Simulation summary

formula	symmetry	case	theory	DOS within ~0.2 eV of E$_F$ [states/eV per atom]
Ge$_3$Sn$_4$(0 0 1) slab	#12	12.3-Å-thick slab	PBE	0.436